Eu3Be4Si2As2 (space group P-3m1); r2SCAN+rVV10 (remark: the magnetic order is undecided); magnetic moment 1.91 μB/atom
Eu2Co3RuP4 (space group C222); DFT-r2SCAN; ρ 7.31 g/cm^3; energy above the lowest-energy combination of other phases 12 meV atom⁻¹; energy of cohesion 4.78 eV atom⁻¹; density of states at the Fermi level 0.61 per eV per atom
Sr₃MgCoO₆ (space group R-3c, rhombohedral); r2SCAN+U; ρ 5.20 g/cm^3; energy above the lowest-energy combination of other phases -28 meV atom⁻¹
Mn₄NF₅ (space group Cmmm, orthorhombic); r2SCAN+U; ρ 4.27 g/cm^3; energy above the lowest-energy combination of other phases 85 meV atom⁻¹
Tl₃CoO₆ (space group Cmc2₁, orthorhombic); r2SCAN+U; mean atomic volume 13.5 Å3/atom
Ba₃C₂Te₂ (space group P-3m1, trigonal); DFT-r2SCAN; ρ 4.68 g/cm^3; energy of cohesion 4.90 eV atom⁻¹
(H₃O)Cl₃·H₂O (space group Pc, monoclinic); r2SCAN+D4; mean atomic volume 14.3 Å3/atom
TlCr₂F₆ (space group C2, monoclinic); r2SCAN+U; formation energy -2.65 eV atom⁻¹